Computed values

the gas-phase reaction Ru(C6H6) + C6H5OH → RuH(OC6H5)(C6H6) (second reactant: a molecular model of a phenolic hydroxyl; surface modeled: an oxidised carbon mask, or a resist) was studied in ωB97M-V//ωB97X-D3(BJ) (ωB97X-V for some structures) (remark: not checked against measurements), where its enthalpy of reaction at 298 K equals -163.4 kJ mol⁻¹, its Δ<sub>r</sub>G(100 °C, 1 bar) equals -95.4 kJ mol⁻¹, its Δ<sub>r</sub>G(200 °C, 1 bar) equals -75.9 kJ mol⁻¹, its Δ<sub>r</sub>G(300 °C, 1 bar) equals -56.3 kJ mol⁻¹ and its Δ<sub>r</sub>G(400 °C, 1 bar) equals -36.8 kJ mol⁻¹.
the gas-phase reaction Al(CH3CH(CH2)CH3)2(EtCp) → Al(cyclo[C(CH2)CHCHCHCH])(CH3CH(CH2)CH3)2 + CH3 was studied in ωB97M(2)//PBE0-D3(BJ) (remark: not checked against measurements), where its reaction enthalpy at 298 K equals 326.9 kJ mol⁻¹.
the gas-phase silylation reaction BCl<sub>3</sub> + Si<sub>2</sub>Cl<sub>6</sub> → BCl<sub>2</sub>SiCl<sub>3</sub> + SiCl<sub>4</sub> was studied in ωB97M-V//ωB97X-D3(BJ) (remark: not checked against measurements), where its enthalpy of reaction at 298 K equals -4.6 kJ mol⁻¹, its Δ<sub>r</sub>G(100 °C, 1 bar) equals -8.7 kJ mol⁻¹, its Δ<sub>r</sub>G(200 °C, 1 bar) equals -10.2 kJ mol⁻¹, its Δ<sub>r</sub>G(300 °C, 1 bar) equals -11.7 kJ mol⁻¹ and its Δ<sub>r</sub>G(400 °C, 1 bar) equals -13.2 kJ mol⁻¹.
the gas-phase reaction W((CH3)3CN)2(N(CH3)2)2 → W((CH3)3CN)2(CH3NCH2) + HN(CH3)2 was studied in optB88-vdW//PBE0-D3(BJ) (remark: not checked against measurements; a species has a lower, rearranged form), where its reaction enthalpy at 298 K equals 262.9 kJ mol⁻¹.
the gas-phase reaction Al(CH3CH2CH2CH2)(CH3)2 → Al(CH3)2 + CH3CH2CH2CH2 was studied in RPBE//PBE0-D3(BJ) (remark: not checked against measurements), where its reaction enthalpy at 298 K equals 267.6 kJ mol⁻¹.
Within r2SCAN-D4//PBE0-D3(BJ), the gas-phase reaction SiH2(NEt2)2 + H2O → SiH2(NEt2)(OH) + HNEt2 (remark: not checked against measurements) is found to have a reaction enthalpy at 298 K of -44.2 kJ mol⁻¹.
Within CCSD(T)//PBE0-D3(BJ), the gas-phase reaction (CH3)2NNH2 → N(CH3)2 + NH2 (remark: not checked against measurements) is found to have a reaction enthalpy at 298 K of 256.3 kJ mol⁻¹.
Within rev-vdW-DF2//PBE0-D3(BJ), the gas-phase reaction CH2F2 → CHF + HF (remark: not checked against measurements) is found to have a reaction enthalpy at 298 K of 336.9 kJ mol⁻¹.
the gas-phase reaction Al(N(CH3)2)2(iPr-amd) → Al(N(CH3)2)2 + iPr-amd (iPr-amd: N,N'-diisopropylacetamidinate) was studied in ωB97M(2)//PBE0-D3(BJ) (remark: not checked against measurements), where its reaction enthalpy at 298 K equals 501.6 kJ mol⁻¹.
Within PBE0-D3(BJ)//ωB97X-D3(BJ), the gas-phase protolysis Ru(C2H5)Cp(CO)2 + HCOOH → Ru(C2H5)(HCOO)(CO)2 + CpH (remark: the same calculation in ωB97M-V missed its lab check on transition metals' reaction enthalpies) is found to have an enthalpy of reaction at 298 K of 89.7 kJ mol⁻¹.
the gas-phase reaction Al(CH3CH(CH2)CH3)2(Me-amd) → AlH(CH3CH(CH2)CH3)(Me-amd) + CH3C(CH2)CH3 (Me-amd: N,N'-dimethylacetamidinate) was studied in r2SCAN-D4//PBE0-D3(BJ) (remark: not checked against measurements), where its reaction enthalpy at 298 K equals 104.2 kJ mol⁻¹.
Within PBE0-D3(BJ), the gas-phase reaction Zn(C2H5)(dmap) → Zn(C2H5) + dmap (dmap: 1-dimethylamino-2-propoxide) (remark: not checked against measurements) is found to have a reaction enthalpy at 298 K of 378.2 kJ mol⁻¹ and an entropy change on reaction at a temperature of 298 K and a pressure of 1 bar of 203 J/(mol K).
Within ωB97M-V//PBE0-D3(BJ), the gas-phase reaction Sn(iPr)(NMe2)3 + HF → SnF(NMe2)3 + C3H8 (remark: not checked against measurements) is found to have a reaction enthalpy at 298 K of -86.4 kJ mol⁻¹, a Gibbs free energy of reaction at 298 K and 1 bar of -97 kJ mol⁻¹, a Gibbs free energy of reaction at 500 K and 1 bar of -104 kJ mol⁻¹ and a Gibbs free energy of reaction at 700 K and 1 bar of -111 kJ mol⁻¹.
the gas-phase reaction S(OEt)2 → S(OH)(OEt) + C2H4 was studied in ωB97M-V//PBE0-D3(BJ) in PySCF (remark: not checked against measurements), where its reaction enthalpy at 298 K equals 71.6 kJ mol⁻¹.
the gas-phase reaction Si(NMe2)4 + H2O → Si(NMe2)3(OH) + HNMe2 was studied in r2SCAN-D4//PBE0-D3(BJ) (remark: not checked against measurements), where its reaction enthalpy at 298 K equals -44.9 kJ mol⁻¹.
Within PBE0-D3(BJ)//ωB97X-D3(BJ), the exchange reaction SiF<sub>4</sub>(g) + SiH<sub>2</sub>Cl<sub>2</sub>(g) → SiClF<sub>3</sub>(g) + SiH<sub>2</sub>ClF(g) (remark: not checked against measurements) is found to have an enthalpy of reaction at 298 K of 11.8 kJ mol⁻¹.